First-principles data

r²SCAN gives a germanium substitutional on antimony (GeSb) (site 2 of 2) in In₃PSb₂ (No. 156) (with 5.56% germanium) a length of lattice vector a of 4.462 Å, a unit-cell parameter c of 11.02 Å, a mean distance between the dopant and its 4 nearest neighbours of 2.609 Å and a relative variation of the volume per atom of -0.858 %.

PBEsol gives ordered Si₀.₈₇₅Ge₀.₁₂₅ (No. 111) (with +2.4% equibiaxial strain applied parallel to (001)) a length of lattice vector a of 5.592 Å and a unit-cell parameter c of 5.354 Å.

r²SCAN predicts that In substituting for Sn in Cd3SnTe4 (P4/mmm) (1 in 4) has a length of lattice vector a of 4.347 Å, a unit-cell parameter c of 12.24 Å and a relative variation of the volume per atom of -0.472 %.

PBE+D3(BJ) predicts that a chromium substitutional on niobium (CrNb) in WNbS₄ (No. 187) (1 in every 4 substituted) has a length of lattice vector a of 3.197 Å, a unit-cell parameter c of 11.95 Å, a mean distance between the dopant and its 6 nearest neighbours of 2.344 Å and a relative variation of the volume per atom of -1.922 %.

r²SCAN gives a nitrogen substitutional on oxygen (NO) (site 3 of 3) in Ir₃RuO₈ (No. 12) (with 12.5% nitrogen) a length of lattice vector a of 9.014 Å, a unit-cell edge length b of 6.308 Å, a unit-cell parameter c of 4.504 Å, a mean distance between the dopant and its 3 nearest neighbours of 1.933 Å and a relative variation of the volume per atom of -0.019 %.

LDA predicts that In substituting for Sn in SnSi5 (C2/m) (25% In) has a length of lattice vector a of 13.21 Å, a unit-cell edge length b of 3.895 Å, a unit-cell parameter c of 11.26 Å, a mean distance between the dopant and its 4 nearest neighbours of 2.531 Å and a relative variation of the volume per atom of -0.351 %.

r²SCAN predicts that a copper substitutional on palladium (CuPd) in SnPd₂Li (No. 225) (1 in every 16 substituted) has a length of lattice vector a of 6.290 Å, a mean distance between the dopant and its 8 nearest neighbours of 2.682 Å and a relative variation of the volume per atom of -0.255 %.

PBE gives Pt₂Zr₂GeSi (No. 160) a length of lattice vector a of 4.360 Å and a unit-cell parameter c of 21.36 Å.